{"compound": "bixbyite In2O3", "space_group": "Ia-3", "system": "S on O's site, charge +3, spin 1/2, about C1 symmetry", "method": "r²SCAN on HSE06 geometries", "remark": "this charge is never the stable one", "N↑ − N↓ summed over all In atoms [electrons]": 0.01, "N↑ − N↓ summed over all O atoms [electrons]": 0.60, "N↑ − N↓ summed over all S atoms [electrons]": 0.39}